Simulation summary

## ZrBr4 adsorbate on D0₂₃-type ZrAl3(110), Al termination
rev-vdW-DF2 results
shortest bond from adsorbate Zr to surface Zr: 3.06 Å
shortest bond from adsorbate Zr to surface Al: 3.16 Å
shortest bond from adsorbate Br to surface Al: 2.56 Å
longest Zr-Br bond length within the adsorbate: 2.70 Å